| crystal | system | theory | remark | result |
|---|---|---|---|---|
| the gas-phase dissociative ionization e⁻ + AlMe(OH)2 → Al(OH)2⁺ + CH3 + 2 e⁻ | - | B2GP-PLYP-D3(BJ)//ωB97X-D3(BJ) | not checked against measurements; a structure keeps a stray imaginary mode | 0 K thermochemical threshold energy 10.75 eV |
| the gas-phase ion-pair formation e⁻ + SbH2(NEtMe) → SbH(NEtMe)⁺ + H⁻ + e⁻ | - | r2SCAN-D4//ωB97X-D3(BJ) | not checked against measurements | 0 K thermochemical threshold energy 8.50 eV |
| an isolated pair of neutral C and As atoms | lowest electronic state found, relative to the separate atoms | scalar-relativistic r2SCAN | not checked against measurements | V(r = 1.5 Å) -3.748 eV |
| N_O in amorphous In-Ga-Zn-O (In:Ga:Zn = 10:1:1) | charge 0, with N bonded to Ga at 1.87 Å, Zn at 1.95 Å, In at 2.20 Å | r2SCAN | a learned potential made the glass | atoms-in-molecules (AIM) charge on that nitrogen atom -1.13 e |